Computed values

Compound & Symmetry & Case & Method & Remark & Result \\
\hline
gas-phase dissociative ionization e⁻ + SiMe3(OMe) → SiMe2(OMe) + CH3⁺ + 2 e⁻ & - & - & B2GP-PLYP-D3(BJ)//ωB97X-D3(BJ) & not checked against measurements & thermodynamic energy threshold E$_{thr}$ at 0 K 13.66 eV \\
a-GaZnO (Ga:Zn = 1:1) & - & Zn atom (bonded to 4 O; 2.92 Å from the defect) at an O vacancy holding one H (charge -1; as H on metal; the missing O was bonded to 2 Ga and 2 Zn; nearest metals Ga at 1.3 Å, Zn at 1.8 Å, Zn at 2.1 Å, Zn at 3.2 Å and Zn at 3.4 Å) & r2SCAN & not checked against measurements; a learned potential made the glass; metals trap two of the electrons, and in HSE06 such forms are almost never as stable as charge +1; without the cell's charged background, about 0.2 eV higher per unit of positive charge; with the core hole its sign may differ & initial-state contribution to the Zn 1s binding energy shift from the average over Zn atoms in the defect-free film 0.17 eV; Zn 1s binding energy shift in the initial-state approximation, relative to the same atom without the defect -0.23 eV \\
α-quartz SiO$_2$ & P3$_2$21 & iron-for-silicon substitution (FeSi), charge +1, spin 3/2, about C2 symmetry, nucleus: O with 2 Si at 1.60 to 1.63 Å, 4.22 Å from the atom with the most spin, mean of 2 alike, the lower in isotropic coupling's size of 2 such & r²SCAN on HSE06 geometries & - & nuclear quadrupole coupling constant of ¹⁷O -5.02 MHz; spin density integrated over the atom's Voronoi cell 0.006 electrons \\
amorphous Si3N4 with 4.3 NH2 and 4.3 NH per nm² & - & reaction [C5H7O2]* + Mo(cht)(CO)3 → [C5H7O2]Mo(cht)(CO)2* + CO (Mo(cht)(CO)3 = tricarbonyl(cycloheptatriene)molybdenum) at a full inhibitor layer of acetylacetone (enol) (bound by Hacac + NH2* → C5H7O2* + NH3; 3.4 per nm²), less one molecule per cell,, 1.16 nm² cell & r²SCAN+rVV10 & not checked against measurements; an unconfirmed saddle; its edge-sharing tetrahedra may be unusually reactive; one patch of a glass that a learned potential made; the slab has a lower form & TS energy relative to separated reactants 0.73 eV; activation energy E$_a$ referenced to the adsorbed state 1.53 eV \\